Q: What does GGA-PBEsol give for a 2D form of Bi3 Sb1 Te6 (biaxial strain ε_∥ = +0.5%)?
A: The ionization potential is 5.28 eV.

Task: estimate the LDA result for TaVN [P4/nmm] (remark: doubtful: it includes the strain energy of another functional's geometry).
Answer: energy of formation -1.18 eV per atom

Task: estimate the GGA-PBE result for B2 Nd1 Ni1 [No. 62].
Answer: volume 12.7 Å³ per atom

Q: What does LDA give for ordered Sn0.3Si0.7 [No. 160] (under biaxial strain of -0.8% in the (0001) plane) (remark: doubtful: the gap is so narrow that the bands may be crossed or inverted)?
A: The calculated smallest direct gap is 0.352 eV.